We ran ωB97M-V/SMD//B3LYP-D4 on the third intermediate in the aqueous cleavage of the Si-N bond of Si(NH2)F2-NHSiH3 (a cluster model of silicon nitride) by water (helped by NH3) (3 further explicit waters, etchant at 1 mol/L, associative path; at this point: adduct) and found that its Si-N Wiberg bond order (bond to the leaving group) is 0.60, its IAO-derived charge of the silicon center is 1.86 e and its intrinsic atomic orbital (IAO) charge of the departing nitrogen is -1.17 e.